First-principles data

gaseous BCl(OiPr), name: chloro(isopropoxo)boron / binary-encounter-Bethe (BEB) theory on G0W0 levels//ωB97X-D3(BJ) (remark: this method missed its lab check) / peak electron-impact total ionization cross section (TICS): 15.2 Å²
TaN in #187, vacancy-mediated palladium diffusion, occupying the N lattice site, associated with a missing N atom / RPBE on r2SCAN geometries (remark: not checked against measurements; the host rearranges differently round the pair and the lone vacancy) / E_b(solute–vacancy), with E_b > 0 for attraction: 0.92 eV
m-ZrO2, chlorine–niobium defect pair (Cl_O–Nb_Zr), charge -1, spin 1/2, on the O site with 3 Zr at a mean 2.09 Å, about C1 symmetry, nucleus: Zr with 7 O at 2.06 to 2.30 Å, 3.4 Å from the atom with the most spin / HSE06 (remark: hardly checked against measurements for such a metal; the isotropic part is numerically unsure by about 3 MHz; the isotropic part lacks core polarization) / isotropic ⁹¹Zr HFCC: -5.65 MHz
amorphous In-Ga-Zn oxide (In:Ga:Zn = 1:4:1), O atom (bonded to 1 In and 2 Ga at 1.85 to 2.11 Å), defect-free, quenched sample 3 / r2SCAN with semicore states (remark: such values missed their lab check; a learned potential made the glass) / C_Q (e²qQ/h) of ¹⁷O: 5.49 MHz
Ba-doped monoclinic Hf0.5Zr0.5O2 (P21/c) with Ba on 3.12% of cation sites and charge-compensating vacancies on 1.56% of O sites, on a (111) polar-phase template at +2% epitaxial strain, in its own energetically favored orientation, one Zr16Hf15BaO63 quasirandom configuration / HSE06 on r2SCAN+rVV10 geometries (remark: not checked against measurements) / relative energy (polar Pca2_1 film = 0): -4.6 meV per formula unit
Si3N4(0001) (β phase) covered by NH2 at 6.0 per nm² and NH at 6.0 per nm², etch step (*N)Si(OH)3 + H2O(g) + NH3(g) → *NH + NH3(g) + Si(OH)4(g) (H2O breaking the last Si-N back bond, with NH3 as the proton's relay; once the site has reacted with 2 H2O), simulation cell with a 1.50 nm² cross-section parallel to the surface / r2SCAN+rVV10 / d_N-H (new bond, product): 1.01 angstrom
gaseous InBr3(NHMe2), name: tribromo(dimethylamine)indium / G0W0@ωB97X-D3(BJ)//ωB97X-D3(BJ) (remark: not checked against measurements) / binding energy of the occupied level numbered 14 from the HOMO, degenerate sets counted once: 23.1 eV / binding energy of the occupied level numbered 15 from the HOMO, degenerate sets counted once: 23.6 eV / binding energy of the occupied level numbered 16 from the HOMO, degenerate sets counted once: 24.3 eV / binding energy of the occupied level numbered 17 from the HOMO, degenerate sets counted once: 25.1 eV / binding energy of the occupied level numbered 18 from the HOMO, degenerate sets counted once: 25.3 eV / binding energy of the occupied level numbered 19 from the HOMO, degenerate sets counted once: 30.2 eV
ZrSSe (Se/Zr/S, bottom to top) atop monolayer ZrSe2, AbC CaB stacking, bottom-up stacking notation, uppercase anions, strained into a commensurate 1×1 cell / HSE06-D3(BJ) on r2SCAN+rVV10 geometries (remark: not checked against measurements; sensitive to the layer spacing, which this method didn't relax) / total energy referenced to the AbC AbC stacking order: 141.13 meV per unit cell
protonolysis reaction Pt(CH2CHCH2)2(g) + HI(g) → Pt(CH2CHCH2)I(g) + CH3CHCH2(g) / ωB97X-D3(BJ) / ΔS_TS (298 K, 1 bar, singlet, step 1 of 2, vs. separated reactants): -138.4 J/(mol K) / vibrational zero-point term in H(TS) − H(separated reactants) for elementary step 1 of 2 along the singlet route: 3.6 kJ mol⁻¹
monoclinic HfO2, lanthanum–lutetium defect pair (La_Hf–Lu_Hf), charge -1, spin 1/2, about C1 symmetry, nucleus: Hf with 7 O at 2.01 to 2.32 Å, 2.07 Å from the atom with the most spin / HSE06 (remark: this charge is never the stable one; the isotropic part lacks core polarization) / ¹⁷⁷Hf HFC principal value A_ii (lowest in magnitude): -23.2 MHz / ¹⁷⁷Hf A-tensor eigenvalue of intermediate magnitude: -24.7 MHz / largest-magnitude principal value of the ¹⁷⁷Hf hyperfine tensor: -27.0 MHz
the gas-phase ligand exchange Si(CH3)3(N(CH3)2) + GeH4 → SiH(CH3)2(N(CH3)2) + GeH3CH3 / r2SCAN-D4//ωB97X-D3(BJ) (remark: not checked against measurements) / enthalpy of activation at 298 K (singlet pathway, from separated reactants): 302.5 kJ mol⁻¹
one fluorine atom introduced into the amorphous TiN structure, average over simulation cells, zero-point energy not included / r2SCAN (remark: not checked against measurements; the glass itself settled at a site, which makes this unsure; a most stable site has a host atom moved to another place, and a lower one may have been missed; a cell of the glass isn't fully settled; a learned potential made the glass) / energy change per atom on dissolving from F2 gas into the most stable site: -5.08 eV